compound	symmetry	system	theory	result
Mo3VS8	P-6m2	-1.5% biaxial strain in the (0001) plane	vdW-DF2	V/N 19.7 Å³ per atom
Al₅SiS₄	I4/m	P = 8 GPa	HSEsol	theoretical Eg 0.00 eV
InBN₂	P3̄m1	-	OFR2	density of electronic states g(E) within roughly 0.2 eV on either side of the Fermi level 0.223 states/eV per atom
Zr₂PdMn₃Al₂	P3m1	ε_biax = +0.8% in the (101̄0) plane	r²SCAN	net spin moment 1.26 μB/atom
Co₃Rh₅	P4/mmm	cell parameters taken from Co₃Pt₅	PBEsol	mean nearest-neighbour distance 2.630 Å; average distance from the Rh site to its 12 nearest neighbors 2.682 Å
La4Au3Li	Pmm2	on the lattice of La4Au3Zn	r²SCAN	density of electronic states g(E) within roughly 0.2 eV on either side of the Fermi level 0.847 states/eV per atom
ordered CoRuGe₀.₅Si₀.₅	P4mm	-	rev-vdW-DF2+SOC	density of electronic states g(E) within roughly 0.2 eV on either side of the Fermi level 1.165 states/eV per atom; max. atomic spin moment ms 0.877 Bohr magnetons; largest magnitude of the atomic orbital moment μL 0.074 Bohr magnetons
Tl₂RbAsF₆	Fm3̄m	-	evGW@r²SCAN	reflectance (589 nm) 5.860 %; RI at 589 nm 1.639; imaginary refractive index (589 nm) 0.000; RI at 193 nm 1.842; imaginary refractive index (193 nm) 0.157
YPt₂Ge₂	P4/nmm	P = 6 GPa	rev-vdW-DF2	V/N 17.9 Å³ per atom
CaAg2Ga3	P6/mmm	-	PBEsol	density of electronic states g(E) within roughly 0.2 eV on either side of the Fermi level 0.275 states/eV per atom
MgPbSnSe₃	P3m1	-	r²SCAN	me* 0.26 m₀
Ba₆MgCu	I4/mmm	-	PET-OMat-S (machine-learned potential)	bulk modulus B0 11 GPa